DFT results

Mg4TaNbN6 in C2 was studied in TPSS (remark: doubtful: it includes the strain energy of another functional's geometry), where its mixing enthalpy with respect to C2/c Mg2TaN3 and C2/c Mg2NbN3 equals 0.134 meV/atom.